Computed values

## OH-covered monoclinic HfO2(-111) (2.3 terminal OH nm⁻², 2.3 bridging OH nm⁻², 2.3 H2O nm⁻²), band of the O-H stretch of hydrogen-bonded OH bonded to two Hf (3 modes per cell), A_cell = 1.3 nm²
r²SCAN+rVV10 results
average length of the stretching bonds: 0.975 Å
longitudinal interatomic force constant (Cartesian IFC) of the bond: 43.8 eV/Å²
H···O H-bond distance: 2.17 Å

## single adsorbed ruthenium atom on (110)-oriented tungsten strained 3% in biaxial tension
r²SCAN+rVV10 results
nearest W neighbor distance in the transition-state geometry of the most favorable hop: 2.34 Å
transition-state height above the clean surface's topmost atom, for the lowest-barrier hop: 1.81 Å
q_Bader(TS), lowest-barrier hop: -0.58 e
adatom spin moment magnitude (Hirshfeld) at the lowest-barrier hopping saddle point: 0.00 Bohr magnetons

## ZrC (space group Fm-3m, cubic), Cu diffusion via vacancies, occupying the C lattice site, associated with a missing C atom
RPBE on r²SCAN geometries results
remark: not checked against measurements; activation energies built on it missed their lab check
E_m (3D): 2.81 eV
maximum saddle-point energy of the dopant-moving jumps, with the lowest dopant–vacancy pair as zero: 1.44 eV

## bare Co(0001) surface, (ethylcyclopentadienyl)(pyrrolyl)ruthenium adsorbed, slab cell with a surface area of 0.84 nm²
transition-state theory on optB88-vdW//r²SCAN+rVV10 results
remark: not checked against measurements; crowded by its periodic images; the adsorbed molecule has a nearly broken bond
E_a(molecular desorption, 250 °C) in the Arrhenius rate law: 2.75 eV
log10 k_des (k_des in s⁻¹) for desorption of the intact molecule at 150 °C: -15.0
log10 k_des (k_des in s⁻¹) for desorption of the intact molecule at 250 °C: -8.8
log10 k_des (k_des in s⁻¹) for desorption of the intact molecule at 350 °C: -4.5
log10 k_des (k_des in s⁻¹) for desorption of the intact molecule at 450 °C: -1.5

## aqueous scission of the silicon–oxygen bond in Si(OSiH3)3-OH (a molecular model for SiO2) by HF in the presence of H3O⁺, 1 M pre-complexed etchant, +3 explicit H2O, associative route
ωB97M-V/SMD//B3LYP-D4 results
remark: this method missed its lab check
ΔE_el(separated reactants → product complex): -69.5 kJ/mol

## clean Si(001)-(2×1) surface, band of the bend of SiH bonded to three Si (2 modes per cell) at the reacting site after the step Ge2H6(g) → Ge2H5* + H* (at neighbouring atoms of two dimers in one row (bare Si and bare Si)), A_cell = 2.4 nm²
PBEsol results
remark: the product may have lower forms
intensity-weighted centroid of the harmonic frequencies: 589 cm-1

## entrance-channel complex of the gas-phase WCl5 + SiH(CH3)3 → WHCl4 + SiCl(CH3)3 exchange reaction, total electron spin 1/2
ωB97X-D3(BJ) results
W–Cl separation for the bond that undergoes scission in the reaction: 2.30 Å
W-Cl Mayer bond order (bond broken by the reaction): 1.08
Si–H separation for the bond that undergoes scission in the reaction: 1.52 Å
Si-H Mayer bond order (bond broken by the reaction): 0.53
separation of the tungsten and hydrogen atoms between which the reaction forms a bond: 1.90 Å
W-H Mayer bond order (bond formed by the reaction): 0.33

## organosilicate glass (SiCOH) with CH2 as a quarter of its bridges (modelled as Si32C16O48H32), reaction Si-O + HBr → Si-Br + H-O of one molecule with one Si-O bond, at one 1.62 Å bond picked for a low product, with the attacked Si bonded to 4 O, and the leaving O to 2 Si at an angle of 131° to the bond
rev-vdW-DF2 on r²SCAN+rVV10 geometries results
remark: barely checked against measurements; the glass is a bond-switching model; probably about 0.2 eV too low, to judge by coupled cluster on molecules; the highest of 2 saddles
TS energy (relative to the isolated molecule and bare glass): 1.40 eV
E_TS − E(lowest state of the molecule beside the bond): 1.84 eV